First-principles data

## LuTlPI, freestanding sheet, two layers, parallel, Tl over I
vdW-DF-cx results
calculated smallest direct gap: 1.891 eV

## TiTaSiGe (Pmm2, No. 25)
AM05 results
density of states within about 0.4 eV of the Fermi level: 0.473 states/eV per atom

## NbMo3 (R-3m, No. 166)
PET-OMat-S (machine-learned potential) results
volume: 16 Å³ per atom

## PbGeSe2Te, sheet, two layers, parallel, Se over Pb
rVV10 results
remark: doubtful
work function: 5.8 eV

## Co2NiPdSi3Ge (Pm, No. 6), 2 + 2 superlattice
MACE-MPA-0 (machine-learned potential) results
formation energy: -0.4 eV per atom

## LaYCF (R-3m, No. 166), 2 + 2 superlattice
PET-MAD-S 1.6 (machine-learned potential) results
formation energy: -1.8 eV per atom

## MoSe2 (molybdenum(IV) selenide), freestanding sheet, two layers, turned 180°, Se over Se
HSE06@PBE results
calculated band gap: 1.9 eV

## Zr2NiPtGe2 (P-4m2), 1 + 1 superlattice
GGA-PBE results
calculated band gap: 0.4 eV

## CaF2-type nickel disilicide
GGA-PBEsol results
lattice constant a: 5.389 Å
density: 4.874 g/cm³
mean distance to the nearest neighbour: 2.334 Å
mean distance from Ni to its 8 nearest neighbours: 2.334 Å
measured: a = 5.406 Å (cubic), density = 4.83 g/cm³

## WO2 (tungsten(IV) oxide), freestanding sheet, two layers, parallel, O over a hollow
PBE0@PBE results
electron affinity: 4.2 eV

## Zr2PdPtSi4 (Pm, No. 6), 2 + 2 superlattice
GGA-PBEsol results
formation energy: -0.8 eV per atom

## Fe2Ni2Co (P4/n), 2 + 2 superlattice
MEAM (force field) results
volume: 11 Å³ per atom

## Ba2TiRuO6 (P4/mmm, No. 123)
GGA-PBEsol results
remark: doubtful: it includes the strain energy of another functional's geometry
formation energy: -2.5 eV per atom

## Ta2SiS2, freestanding sheet
rev-vdW-DF2 results
remark: doubtful: it includes the strain energy of another functional's geometry
formation energy: -0.6 eV per atom

## C, sheet
DFT-LDA results
remark: doubtful
work function: 4.5 eV

## Cd2SeSO8 (Amm2), 1 + 1 superlattice
PBE0@PBE results
calculated band gap: 4.7 eV

## SnSe2 (stannic selenide), freestanding sheet, two layers, parallel, Se over Se
DFT-LDA results
ionization energy: 6.1 eV

## C15 CaIr2 (Fd-3m, No. 227)
GGA-PBEsol results
volume: 18 Å³ per atom

## CoPtSi2 (P4mm)
WC results
remark: doubtful
density of states within about 0.4 eV of the Fermi level: 0.480 states/eV per atom

## Mg2SeSO2 (R3m, No. 160), 1 + 1 superlattice
MACE-MPA-0 (machine-learned potential) results
volume: 15 Å³ per atom

## TaS2 (tantalum disulphide), freestanding sheet
DFT-LDA results
work function: 5.3 eV

## ordered Ta0.5Nb1.5BiP (Pmm2, No. 25)
PET-OMAD-S (machine-learned potential) results
bulk modulus: 148 GPa

## FeRuCo3Ni3 (P-4m2, No. 115), 1 + 1 superlattice
GGA-PBEsol results
density of states within about 0.4 eV of the Fermi level: 1.196 states/eV per atom
spin polarisation near the Fermi level: -26.02 %
largest spin moment on one atom: 2.773 μB

## ordered GaSe0.5S0.5, freestanding sheet, two layers, parallel, Se over S
PBE+D3(BJ) results
remark: doubtful
ionization energy: 6.1 eV